GaIn₇P₆As₂ (Pm) | MACE-MPA-0+D3(BJ) (machine-learned potential) | lowest optical phonon at the zone centre (negative if imaginary) 40.49 cm⁻¹
Mo₅B₆ (Cmmm) | LDA | density of states within about 0.4 eV of the Fermi level 0.398 states/eV per atom
GaSbTe₃, freestanding sheet | HSE06@PBE | calculated smallest direct gap 0.789 eV
NbTaO₅ (Pm) | PET-MAD-S 1.6 (machine-learned potential) | volume 14 Å³ per atom
SnMgSeTe (P3m1), on the lattice of PbMgSeTe | PBE | calculated band gap 0.4 eV
InGa₂AsBi₂ (Cm), lattice parameters set to InAl₂AsBi₂ values | PBEsol (remark: doubtful) | density of states within about 0.2 eV of the Fermi level 0.097 states/eV per atom
SnGeSi₁₂ (R3m), +1.5% (0001) biaxial strain, out-of-plane dimension fixed | PET-MAD-S 1.6 (machine-learned potential) | energy relative to the unstrained cell 5.858 meV/atom | mean in-plane stress, positive in tension 2.838 GPa
GaAl2As3 (P3m1) | PBEsol | shear modulus (Hill average) 40.84 GPa | Young's modulus (Hill average) 103.0 GPa